Computed values

Crystal  Symmetry  Case  Method  Remark  Result
Al  #225  cleavage fracture on a (111) plane decorated with Re_Al substitutional defects, Re areal density 3.63 nm⁻², i.e. 1 per 4 in-plane primitive cells, uncharged cell, interlayer spacing 2.30 Å at the cut  DFT-r2SCAN  -  rigid decohesion energy at an opening of 0.25 Å 0.197 J m⁻²; rigid decohesion energy at an opening of 0.45 Å 0.522 J m⁻²; rigid decohesion energy at an opening of 0.51 Å 0.628 J m⁻²; rigid decohesion energy at an opening of 0.65 Å 0.873 J m⁻²; rigid decohesion energy at an opening of 0.9 Å 1.257 J m⁻²; rigid decohesion energy at an opening of 1.4 Å 1.770 J m⁻²
Cu  #225  cleavage along a (110) plane decorated with H interstitials, H areal density 2.77 nm⁻², i.e. 1 per 4 in-plane primitive cells, uncharged cell, interlayer spacing 1.26 Å at the cut  DFT-r2SCAN  -  rigid decohesion energy at an opening of 2.2 Å 3.093 J m⁻²; ideal work of separation (rigid, fully separated) 3.551 J m⁻²
PbTe  #225  decohesion between adjacent (100) planes, interlayer spacing 3.27 Å at the cut, mixed Pb/Te termination on both faces  DFT-r2SCAN  -  rigid decohesion energy at an opening of 0.15 Å 0.021 J m⁻²; rigid decohesion energy at an opening of 0.3 Å 0.068 J m⁻²; rigid decohesion energy at an opening of 0.45 Å 0.125 J m⁻²; rigid decohesion energy at an opening of 0.6 Å 0.184 J m⁻²; rigid decohesion energy at an opening of 0.8 Å 0.256 J m⁻²; rigid decohesion energy at an opening of 1.05 Å 0.332 J m⁻²
TiSi2  Fddd  cleavage on the (001) plane, C54 structure, axes b < a < c, cut between atomic planes 2.13 Å apart, with Ti and Si outermost on both sides  DFT-r2SCAN  -  rigid decohesion energy at an opening of 1.05 Å 2.860 J m⁻²; rigid decohesion energy at an opening of 1.4 Å 3.376 J m⁻²; rigid decohesion energy at an opening of 1.9 Å 3.719 J m⁻²; rigid decohesion energy at an opening of 2.6 Å 3.934 J m⁻²; rigid decohesion energy at an opening of 3.6 Å 4.026 J m⁻²; ideal work of separation (rigid, fully separated) 4.056 J m⁻²
Ru  #194  decohesion between adjacent (0001) planes, interlayer spacing 2.13 Å at the cleavage plane  DFT-r2SCAN  -  rigid decohesion energy at an opening of 1.05 Å 3.420 J m⁻²; rigid decohesion energy at an opening of 1.4 Å 4.313 J m⁻²; rigid decohesion energy at an opening of 1.9 Å 5.119 J m⁻²; rigid decohesion energy at an opening of 2.6 Å 5.614 J m⁻²; rigid decohesion energy at an opening of 3.6 Å 5.821 J m⁻²; ideal work of separation (rigid, fully separated) 5.877 J m⁻²
Be  #194  decohesion between adjacent (0001) planes, interlayer spacing 1.78 Å at the cleavage plane  DFT-r2SCAN  -  rigid decohesion energy at an opening of 0.15 Å 0.168 J m⁻²; rigid decohesion energy at an opening of 0.3 Å 0.574 J m⁻²; rigid decohesion energy at an opening of 0.45 Å 1.113 J m⁻²; rigid decohesion energy at an opening of 0.49 Å 1.270 J m⁻²; rigid decohesion energy at an opening of 0.6 Å 1.698 J m⁻²; rigid decohesion energy at an opening of 0.8 Å 2.344 J m⁻²
La2O3  #164  decohesion between adjacent (0001) planes, A-type structure, cut between atomic planes 1.79 Å apart, with O outermost on both sides  DFT-r2SCAN  -  rigid decohesion energy at an opening of 1.4 Å 1.321 J m⁻²; rigid decohesion energy at an opening of 1.9 Å 1.489 J m⁻²; rigid decohesion energy at an opening of 2.6 Å 1.583 J m⁻²; rigid decohesion energy at an opening of 3.6 Å 1.617 J m⁻²; ideal work of separation (rigid, fully separated) 1.623 J m⁻²
PbS  Fm-3m  cleavage on the (100) plane, cut between atomic planes 2.99 Å apart, with Pb and S outermost on both sides  DFT-r2SCAN  -  rigid decohesion energy at an opening of 0.15 Å 0.026 J m⁻²; rigid decohesion energy at an opening of 0.3 Å 0.083 J m⁻²; rigid decohesion energy at an opening of 0.45 Å 0.152 J m⁻²; rigid decohesion energy at an opening of 0.6 Å 0.222 J m⁻²; rigid decohesion energy at an opening of 0.8 Å 0.308 J m⁻²; rigid decohesion energy at an opening of 1.05 Å 0.397 J m⁻²
NiSi  #62  decohesion between adjacent (001) planes, MnP prototype, lattice parameters b < a < c, cut across a 0.93 Å interplanar gap, each side ending in Si  DFT-r2SCAN  -  rigid decohesion energy at an opening of 0.15 Å 0.137 J m⁻²; rigid decohesion energy at an opening of 0.3 Å 0.470 J m⁻²; rigid decohesion energy at an opening of 0.45 Å 0.899 J m⁻²; rigid decohesion energy at an opening of 0.6 Å 1.358 J m⁻²; rigid decohesion energy at an opening of 0.8 Å 1.948 J m⁻²; rigid decohesion energy at an opening of 1.05 Å 2.588 J m⁻²
TiAl3  I4/mmm  cleavage on the (001) plane, D022 structure, cut between atomic planes 2.14 Å apart, with Al outermost on one side and Ti and Al on the other  DFT-r2SCAN  r2SCAN probably overstates the clean faces' magnetism  rigid decohesion energy at an opening of 0.15 Å 0.088 J m⁻²; rigid decohesion energy at an opening of 0.3 Å 0.313 J m⁻²; rigid decohesion energy at an opening of 0.45 Å 0.620 J m⁻²; rigid decohesion energy at an opening of 0.6 Å 0.962 J m⁻²; rigid decohesion energy at an opening of 0.68 Å 1.156 J m⁻²; rigid decohesion energy at an opening of 0.8 Å 1.445 J m⁻²
ZrC  #225  decohesion between adjacent (100) planes, interlayer spacing 2.36 Å at the cut, mixed Zr/C termination on both faces  DFT-r2SCAN  -  rigid decohesion energy at an opening of 0.15 Å 0.139 J m⁻²; rigid decohesion energy at an opening of 0.3 Å 0.454 J m⁻²; rigid decohesion energy at an opening of 0.45 Å 0.841 J m⁻²; rigid decohesion energy at an opening of 0.49 Å 0.948 J m⁻²; rigid decohesion energy at an opening of 0.6 Å 1.239 J m⁻²; rigid decohesion energy at an opening of 0.8 Å 1.734 J m⁻²
Co  #194  cleavage fracture on a (0001) plane decorated with Zn_Co substitutional defects, Zn areal density 4.78 nm⁻², i.e. 1 per 4 in-plane primitive cells, uncharged cell, interlayer spacing 1.98 Å at the cut  DFT-PBEsol  -  rigid decohesion energy at an opening of 0.25 Å 0.396 J m⁻²; rigid decohesion energy at an opening of 0.45 Å 1.003 J m⁻²; rigid decohesion energy at an opening of 0.53 Å 1.268 J m⁻²; rigid decohesion energy at an opening of 0.65 Å 1.663 J m⁻²; rigid decohesion energy at an opening of 0.9 Å 2.421 J m⁻²; rigid decohesion energy at an opening of 1.4 Å 3.509 J m⁻²